First-principles data

According to PBEsol, neutral V_Pt (4-fold site) in tetragonal CaPt2AlSi (P4/nmm) (30-atom supercell) has a density of states N(E) averaged over approximately E_F ± 0.4 eV of 0.498 states/eV per atom.